Calculated properties

With r2SCAN+D3(BJ)-ATM, we obtain for orthorhombic NaLi2AgI4 in Aem2 a mean electron effective mass of 0.35 m_e.